Calculated properties

α′-Ag3In in Pm-3m, at 10 GPa by CHGNet 0.3.0 (machine-learned potential) -> lowest optical phonon frequency at Γ (imaginary shown as negative) 103.7 cm-1